TM run on NbRh7 (space group Fm-3m, no. 225) finished: average volume per atom = 14.1 Å^3/atom
PET-OMAD-S (machine-learned potential) run on Pb4Sn3S6Se (space group Cm) finished: VRH shear modulus G = 24.41 GPa, polycrystalline Young's modulus (Hill) = 63.12 GPa, isotropic Poisson ratio (VRH) = 0.293, longitudinal sound velocity vl (polycrystalline) = 3.488 km s⁻¹, polycrystalline shear wave velocity = 1.887 km s⁻¹, elastic-constant Debye temperature TD = 213.9 K
GGA-PBEsol run on NiAlAsSe (space group R3m, no. 160) finished: E_f = -0.25 eV/atom
HSE run on V3W2 (space group C2/m, no. 12) finished: average volume per atom = 14.1 Å^3/atom
SevenNet-0 (machine-learned potential) run on Cr3NbHf2N6 (space group P3m1, no. 156) finished: average volume per atom = 10.2 Å^3/atom
r²SCAN run on Hf2V3Co (space group R-3m) finished: average volume per atom = 15.4 Å^3/atom
GW (G₀W₀@PBEsol) run on C26H8I2F14N2O4 (space group P-1, no. 2) finished: calculated E_gap = 3.37 eV
revTPSS run on beta-Cr2N (space group P-31m), -0.8% uniaxial strain along [0001] finished: density of states within about 0.2 eV of the Fermi energy = 1.027 states/eV per atom
DFT-LDA run on YScSe (space group P4/nmm), +1.6% biaxial strain in the (001) plane finished: density of states within about 0.2 eV of the Fermi energy = 0.910 states/eV per atom
GGA-PBEsol run on InAl3Sb4 (space group Fmmm, no. 69) finished: density of states within about 0.2 eV of the Fermi energy = 0.557 states/eV per atom
DFT-LDA run on YCuZnGa2 (space group I4mm, no. 107) finished: density of states within about 0.2 eV of the Fermi energy = 0.388 states/eV per atom
HSE run on Ir7RhNi2 (space group P3m1, no. 156), -1.5% uniaxial strain along [0001] (remark: doubtful: the average over energy may be far from the value at the Fermi level itself, and can even change the other way) finished: density of states within about 0.2 eV of the Fermi energy = 0.872 states/eV per atom